{"compound": "Au(110)/Cu2ZnSiTe4(110) stack, lattice match 3", "method": "r2SCAN+rVV10", "remark": "this method failed a lab check: work of separation", "ideal work of separation [J/m2]": 1.38}